{"compound": "titanium manganese germanide (Ti2Mn3Ge)", "space_group": "P63/mmc", "system": "j: 1.25, double counting: fixed, bands: r2scan, kelvin: 600", "method": "r2SCAN+DMFT at 600 K with J = 1.25 eV and a fixed double counting", "sensitivity of the electrical resistivity to a factor-of-ten decrease in the assumed scattering rate [%]": 1, "DMFT power factor in the paramagnetic state at 600 K [μW/(cm K²)]": 0.0, "κel (DMFT, PM phase, T = 600 K) [W/(m·K)]": 8.3}
{"compound": "intermetallic Cu2ZrGa", "space_group": "P63/mmc", "method": "r²SCAN", "magnetization M [μ_B/atom]": 0.00}
{"compound": "magnesium titanium nitride (MgTi4N5)", "space_group": "C2/m", "method": "r²SCAN", "mean atomic volume [A^3/atom]": 9.5}
{"compound": "barium lanthanum copper oxide (BaLa2Cu2O6)", "space_group": "I4/mmm", "method": "r2SCAN+U", "magnetization M [μ_B/atom]": 0.00}
{"compound": "K2GaCO7P", "space_group": "P21/m", "method": "HSE06 with spin-orbit coupling", "calculated E_gap [eV]": 6.00}
{"compound": "lanthanum nickel germanide (LaNi5Ge2)", "space_group": "Immm", "system": "(123) surface, spin-paired calculation", "method": "r²SCAN", "work function Φ [eV]": 3.78}
{"compound": "intermetallic RbAu4Bi4", "space_group": "P42/nmc", "method": "r2SCAN+rVV10", "magnetization M [μ_B/atom]": 0.00}
{"compound": "NbHf3C2N2", "space_group": "R-3m", "method": "r²SCAN", "magnetization M [μ_B/atom]": 0.00}